DFT results

monatomic iodine adsorbed on the Si-terminated (112) facet of tetragonal-phase WSi₂ after adsorption of 18.5 tungsten atoms per square nanometer, surface cell area 1.24 nm²; r2SCAN+rVV10//rev-vdW-DF2 (remark: the same calculation in rev-vdW-DF2 missed its lab check on clean surfaces; the layer is metastable); adsorption energy, with more negative values meaning stronger binding: -4.62 eV; change in adsorbate binding energy from the clean surface (positive = weakened, negative = strengthened): -1.78 eV
SiHCl3 adsorbed on Co/Si-terminated CoSi(100) precovered with 2.6 acac per nm², 1.56 nm² cell, acac: acetylacetonate; r2SCAN+rVV10//rev-vdW-DF2 (remark: the same calculation in rev-vdW-DF2 missed its lab check on clean surfaces; the slab's lower magnetic state isn't used); adsorption energy, with more negative values meaning stronger binding: -0.55 eV
AlH(CH3)2 adsorbed on Al-terminated γ-TiAl(110) precovered with 4.4 N(CH3)2 per nm², 1.37 nm² cell; r2SCAN+rVV10//rev-vdW-DF2 (remark: the same calculation in rev-vdW-DF2 missed its lab check on clean surfaces; the layer rearranges into a higher form than its reference, and a lower one may exist; an adsorbed state may be short-lived; the slab's lower magnetic state isn't used); adsorption energy, with more negative values meaning stronger binding: -1.04 eV; change in adsorbate binding energy from the clean surface (positive = weakened, negative = strengthened): 0.77 eV
HBr adsorbed on AlN(10-10), with one F on each top Al and one H on each top N, coverage 1.08 per nm², intact; ωB97M-V//r2SCAN+rVV10 (remark: not checked against measurements); E_ad (negative values indicate attraction to the surface): -0.43 eV
CH₃CH(CH₃)NCHCH₃ adsorbate on Al/Cu-terminated θ-phase CuAl₂(101); rev-vdW-DF2 (remark: this method missed its lab check); adsorption energy, with more negative values meaning stronger binding: -1.29 eV; formation energy relative to CH₄(g), NH₃(g) and H₂(g): 3.23 eV
GaMe3 adsorbed on α-quartz SiO2(10-10) with 7.6 vicinal silanols per nm², molecular adsorption, coverage 0.76 nm⁻²; ωB97M-V//r2SCAN+rVV10 (remark: the same calculation in r2SCAN+rVV10 missed its lab check); E_ad (negative values indicate attraction to the surface): -0.75 eV
SiI₄ adsorbate on a bare m-HfO₂(1̄11) slab, molecular adsorption, coverage 0.76 nm⁻²; r2SCAN+rVV10 (remark: not checked against measurements; at best metastable, as a reacted form is lower in r2SCAN+rVV10); E_ad (negative values indicate attraction to the surface): -1.10 eV
Ru(Me-amd)2(CO)2 adsorbed on Ru(0001) precovered with 10.1 H per nm², 1.59 nm² cell, Me-amd: N,N'-dimethylacetamidinate; RPBE//rev-vdW-DF2 (remark: the same calculation in rev-vdW-DF2 missed its lab check on clean surfaces; the search may have missed a lower arrangement of the layer); adsorption energy, with more negative values meaning stronger binding: 0.45 eV; change in adsorbate binding energy from the clean surface (positive = weakened, negative = strengthened): 1.24 eV
HCHO on EtCp-precovered Rh(111) (1.9 EtCp/nm²), surface cell area 1.57 nm²; r2SCAN+rVV10//rev-vdW-DF2 (remark: the same calculation in rev-vdW-DF2 missed its lab check on clean surfaces; the slab's lower magnetic state isn't used); adsorption energy, with more negative values meaning stronger binding: -1.26 eV
Co(acac)3 adsorbed on Si-terminated CoSi2(111) precovered with 16.1 Si per nm², 1.49 nm² cell, acac: acetylacetonate; r2SCAN+rVV10//rev-vdW-DF2 (remark: the same calculation in rev-vdW-DF2 missed its lab check on clean surfaces); adsorption energy, with more negative values meaning stronger binding: -2.28 eV
HNMe2 adsorbed on fluorinated α-Al2O3(1-102), with 8.2 terminal F and 8.2 bridging F per nm², molecular adsorption, coverage 0.82 nm⁻²; RPBE-D3//r2SCAN+rVV10 (remark: not checked against measurements; the surface is metastable, as it has a lower form; a bond of the surface opens); E_ad (negative values indicate attraction to the surface): -2.01 eV
acetic acid adsorbed on hydroxylated monoclinic ZrO2(-111), with 2.3 terminal OH, 2.3 bridging OH and 2.3 H2O per nm², molecular adsorption, coverage 0.75 nm⁻²; ωB97M-V//r2SCAN+rVV10 (remark: not checked against measurements; at best metastable, as a reacted form is lower in r2SCAN+rVV10); E_ad (negative values indicate attraction to the surface): -1.42 eV
atomic Br adsorbed on Si-terminated Mo3Si(110) precovered with 11.8 O per nm², 1.35 nm² cell; rev-vdW-DF2 (remark: this method missed its lab check on clean surfaces; the surface itself rearranges; the layer has a lower arrangement that the search missed); adsorption energy, with more negative values meaning stronger binding: -2.80 eV
trisilylamine adsorbed on bare hexagonal La2O3(0001), coverage 0.83 per nm², intact; rev-vdW-DF2//r2SCAN+rVV10 (remark: not checked against measurements); E_ad (negative values indicate attraction to the surface): -0.90 eV
XeF₂ on a suspended single layer of WS₂, molecular adsorption, coverage 0.72 nm⁻²; RPBE-D3//r2SCAN+rVV10 (remark: not checked against measurements); E_ad (negative values indicate attraction to the surface): -0.26 eV
PH3 adsorbed on fluorinated wurtzite ZnO(0001), with 5.6 bridging F per nm², coverage 0.92 per nm², intact; ωB97M-V//r2SCAN+rVV10 (remark: not checked against measurements; the slab has an unscreened polarization field; a bond of the surface opens); E_ad (negative values indicate attraction to the surface): -0.81 eV